α-cristobalite SiO2(101) with a single-silanol density of 4.9 nm⁻², band of the symmetric C-H stretch of CH3 bonded to C (6 modes per cell) at the reacting site after the step O-H* + Hf(OiPr)4 → O-Hf(OiPr)3* + iPrOH, 1.6 nm² per periodic cell by r2SCAN+rVV10 (remark: such values missed their lab check in r2SCAN+rVV10; the product may have lower forms) -> intensity-weighted band centre (harmonic) 3013 cm⁻¹, 0→1 transition wavenumber (Morse oscillator estimate) 2884 cm⁻¹, harmonic wavenumber with deuterium substituted for hydrogen 2165 cm⁻¹
NiSi2 [Fm-3m], Li dissolved, chemical potentials bounded by the elemental phases or spontaneous vacancy formation, competing compounds not considered by optB86b-vdW on r2SCAN geometries (remark: the same calculation in r2SCAN missed its lab check; may not be converged with the cell's size; this route is in doubt) -> activation energy for Si-vacancy-mediated diffusion at equilibrium under Ni-rich conditions, referenced to the most stable site 1.58 eV, equilibrium activation energy Q for diffusion via Si vacancies in the Si-rich limit, measured from its lowest-energy site 2.07 eV
zinc-blende CdTe [F-43m], interstitial Pd by r2SCAN+rVV10 with HSE06 band edges (remark: a lower state may be missing) -> ZPL position for electron capture by a center of charge +1 1.24 eV, d_FC (electron capture, initial charge state +1) 0.14 eV, avg. phonon energy (e⁻ capture at q = +1) 15 meV, lower bound on the Huang–Rhys factor S for electron capture in charge state +1 9.0, classical CC-diagram barrier to nonradiative electron trapping by a defect of charge +1 2.25 eV, FWHM at 300 K of the luminescence from electron capture by a centre of charge +1 0.20 eV
[Sb(C6H4O7)(H2O)2]⁻(aq), roughly square pyramidal, singlet, ligand bound by 1 alcohol O and 2 carboxyl O; ligand, in any protonation state: citrate by ωB97M-V/SMD//B3LYP-D4 with 12 explicit outer waters -> total intrinsic atomic orbital (IAO) charge on the outer waters -0.08 e
ferroelectric TaLiO3, Mn atom occupying a Ta lattice site by DD-RSH-CAM (remark: this charge state isn't settled) -> d_NN(Mn–O) at q = -1 1.85 angstrom, Mn dopant offset from the lattice site at q = -1 0.04 angstrom, d_NN(Mn–O) at q = -2 1.91 angstrom, Mn dopant offset from the lattice site at q = -2 0.05 angstrom, d_NN(Mn–O) at q = -3 2.08 angstrom, Mn dopant offset from the lattice site at q = -3 0.00 angstrom
NbSi2 [P6222], C40-type structure, fully relaxed shear deformation in the (0001)[01-10] system by r2SCAN -> strain perpendicular to the slip plane at a shear strain of 24.5% 1.8 %
SrO in the rock-salt structure with Mg occupying 1 of the 16 Sr sites in the cell, fully relaxed, space group R3m, pseudocubic a ≤ b ≤ c, single-domain response at constant strain, 0 K by r2SCAN+rVV10 with PBEsol's Born charges and ε∞ (remark: not checked against measurements) -> ΔD/(ε_0 ΔE) along c between E = ±1 MV/cm 16.4, field-induced polarisation along c at 1 MV/cm, stiffer sense 1.34 μC/cm², energy-storage density W at E = 1 MV/cm (E ∥ c, stiffer polarity) 0.67 J/cm³, induced dipole moment per unit volume at 1 MV/cm along +c or −c, whichever is dielectrically softer 1.39 μC/cm², ESD at 1 MV/cm (along c, softer polarity) 0.70 J/cm³
metal-insulator-metal stack (monoclinic HfO2(001), Ti3AlC(001) electrodes), Ti vacancy (4.1 Å into the electrode from the electrode's outer plane; nearest its centre are C at 2.0 Å, C at 2.1 Å and Al at 2.8 Å) in a stack by PBEsol on r2SCAN geometries (remark: atoms' shifts narrowly missed their lab check; one small model of the interface; the stack's own moments are left out) -> C 1s ΔBE due to the defect (initial state, single atom, r = 2.0 Å from the defect centre) -0.23 eV, C 1s ΔBE due to the defect (initial state, single atom, r = 2.1 Å from the defect centre) -0.25 eV, initial-state contribution to the defect-induced Al 2p binding-energy shift ΔE_B, averaged over 2 atoms at a distance of 2.8 Å from the defect center -0.10 eV, average initial-state Ti 2p BE shift due to the defect for the 2 atoms in the lower-valued of 2 groups 2.8 Å from its center -0.03 eV, defect-induced Ti 2p BE shift without final-state effects (mean of 2 atoms 2.8 Å from the defect center, higher signed value of the 2 site types there) 0.04 eV, average initial-state Ti 2p BE shift due to the defect for the 3 atoms in the lower-valued of 2 groups 2.9 Å from its center -0.04 eV
zinc-blende GaAs [F-43m], S atom occupying an As lattice site next to interstitial H, spin-polarized, total moment 0 μB at charge state +2 and 1 μB at charge state +1, not the lowest-energy structure but a metastable one at charge state +2 by HSE06 (remark: one charge is never the lowest (negative U); the pair isn't bound at some charges; such values missed their lab check) -> FWHM at 0 K of the luminescence from electron capture by a centre of charge +2 0.15 eV
hydroxylated (001) face of anatase-phase TiO2 bearing 4.7 terminal OH groups per square nanometer, O atom (in CH3O3S; bonded to S, and to Ti of the surface; one of 2 alike) of the adsorbed product of the step OH* + MeSO3H → O3SMe* + H2O, adsorbate coverage of 0.78 per nm² by r2SCAN+rVV10 (remark: the real surface's full reconstruction is left out; the product may have lower forms) -> d(O–S) 1.50 angstrom, length of the O-Ti bond to the substrate 2.02 angstrom, height z (z = 0 at the top heavy atom of the adsorbate-free surface) 0.4 angstrom
4H-SiC(000-1), with one H on each top C atom, after replacing 6.1 H per nm² by Br, 0.98 nm² cell by r2SCAN+rVV10 (remark: on the hexagonally stacked one of this polytype's two terraces) -> number of broken back bonds per cell 0
HfO2 [Pca21], Al atom occupying a Hf lattice site next to a vacancy on the O sublattice, charge +2, spin 1/2, on the O site with 4 Hf at a mean 2.18 Å, about C1 symmetry, nucleus: Hf with 6 O at 2.00 to 2.20 Å, 3.24 Å from the atom with the most spin by HSE06 (remark: the electron may be partly the host's own; the isotropic part lacks core polarization) -> ¹⁷⁷Hf isotropic hyperfine parameter a_iso -4.07 MHz, axial part (A∥ − A_iso)/2 of the ¹⁷⁷Hf hyperfine tensor -0.21 MHz